First-principles data

| crystal | symmetry | theory | result |
|---|---|---|---|
| Zr$_2$TiO$_6$ (zirconium titanium oxide) | P4$_2$/mnm, tetragonal | HSE06 | optical permittivity ε$_{opt}$ 4.83; lowest Γ-point optical vibrational wavenumber 72 cm^-1; highest zone-centre phonon wavenumber with the longitudinal-optical (LO) correction 801 cm^-1 |
| GdAgTi2O6 | Cmc21 | HSE06, on the structure from r2SCAN | optical permittivity ε$_{opt}$ 5.26 |